Calculated properties

CeRuPO (space group P4/nmm)
functional: PBE
remark: doubtful
density of states within about 0.2 eV of the Fermi level: 1.068 states/eV per atom

FePt, (110) slab, thickness t ≈ 8 Å
functional: r2SCAN
density of states within about 0.2 eV of the Fermi level: 0.872 states/eV per atom
spin polarisation near the Fermi level: -59.60 %
largest spin moment on one atom: 3.323 μB